When arsenic replacing aluminum in Rh2O3(II)-type Al2O3 (on 1 of 16 sublattice sites) is calculated with HSE06, the substitution energy is 7.08 eV. We ran r2SCAN+rVV10 on tin replacing phosphorus (site 5 of 6) in trigonal Ga4InBP6 (space group P3m1) (on 1 of 24 sublattice sites) (remark: doubtful) and found that its substitution energy is 2.50 eV. We ran TPSS on Ag substituting for Ni in AuNiBi (space group F-43m) (1 in 8) (remark: doubtful: it includes the strain energy of another functional's geometry) and found that its substitution energy is 0.36 eV. We ran HSE06 on nickel replacing copper (site 1 of 2) in tetragonal In2Cu2PdPtZr2 (space group P-4m2) (on 1 of 8 sublattice sites) and found that its substitution energy is 0.05 eV. When selenium replacing oxygen (site 1 of 2) in rhombohedral Rh4BaO8 (space group R-3m) (on 1 of 16 sublattice sites) is calculated with HSE06 (remark: doubtful: it includes the strain energy of another functional's geometry), the substitution energy is 1.19 eV. We ran BEEF-vdW on germanium replacing aluminum (site 2 of 3) in triclinic Al3InP3As (space group P1) (on 1 of 12 sublattice sites) (remark: doubtful: it includes the strain energy of another functional's geometry) and found that its substitution energy is 2.01 eV. When germanium replacing antimony (site 5 of 5) in rhombohedral Al6In2As3Sb5 (space group R3m) (on 1 of 15 sublattice sites) is calculated with PET-MAD-S 1.6 (machine-learned potential), the substitution energy is 0.91 eV. We ran r2SCAN on rhenium replacing molybdenum (8-fold site) in hexagonal Mo5Ge3C (space group P6_3/mcm) (on 1 of 20 sublattice sites) and found that its substitution energy is 0.68 eV.